Compound & System & Theory & d_min(O–Mo), adsorbate O to surface Mo [Å] & Longest C-H bond length in the adsorbate [Å] & r(C–O) within the adsorbate [Å] & r(O–H) within the adsorbate [Å] \\
\hline
CH3OH(ads) on CH2CHCH2-precovered Mo(321) with a CH2CHCH2 areal density of 2.7 × 10^14 cm⁻² & lateral cell area: 1.11 nm² & rev-vdW-DF2 & 2.35 & 1.10 & 1.45 & 1.01 \\